First-principles data

a face-centered cubic silver (111) contact to monoclinic beryllium diphosphide (110) was studied in r2SCAN+rVV10 with HSE06 band edges (remark: this method failed a lab check: a barrier's change between two metals on one substrate), where its n-type SBH equals 0.75 eV and its p-type SBH equals 0.80 eV.
Within r2SCAN+rVV10 with HSE06 band edges, P6/mmm TaB2(10-11) on Pnma Ca2Si(001) (remark: this method failed a lab check: a barrier's change between two metals on one substrate) is found to have an n-type SBH of 0.43 eV and a p-type SBH of 0.24 eV.
Within r2SCAN with HSE06 band edges, a terbium contact to gallium nitride (0001̄) (remark: this method failed its lab check; 4f levels left out) is found to have an n-type SBH of 0.03 eV and a p-type SBH of 3.13 eV.
Within r2SCAN+rVV10 with HSE06 band edges, a tetragonal molybdenum dioxide (100) contact to hexagonal aluminum nitride (112̄0) (remark: this method failed a lab check: a barrier's change between two metals on one substrate) is found to have an n-type SBH of 3.41 eV and a p-type SBH of 2.23 eV.
Within r2SCAN with HSE06 band edges, a ScRh₃ contact to c-BN (001) (remark: this method failed its lab check) is found to have an n-type SBH of 3.35 eV and a p-type SBH of 2.43 eV.
a cubic scandium monoselenide (100) contact to tetragonal copper cadmium germanium selenide (001) was studied in r2SCAN+rVV10 with HSE06 band edges (remark: this method failed a lab check: a barrier's change between two metals on one substrate), where its n-type SBH equals 0.23 eV and its p-type SBH equals 0.60 eV.
Within r2SCAN+rVV10 with HSE06 band edges, a β-MoTe₂ (001) contact to tetragonal cadmium silicon arsenide (110) (remark: this method failed a lab check: a barrier's change between two metals on one substrate) is found to have an n-type SBH of 0.97 eV and a p-type SBH of 0.48 eV.
Within r2SCAN with HSE06 band edges, an YPt₂ contact to gallium arsenide (001) (remark: this method failed its lab check) is found to have an n-type SBH of 0.32 eV and a p-type SBH of 0.90 eV.